MoSe2 monolayer on a polar CuBiP2Se6 monolayer, 2×2 overlayer on a 1×1 polar layer strained to match it, going from the state polarized away from MoSe2 to the state polarized toward it | rev-vdW-DF2 with spin-orbit coupling (remark: not checked against measurements) | relative electrostatic potential shift ΔV_avg (MoSe2 atomic-site average minus polar-layer atomic-site average): 0.330 V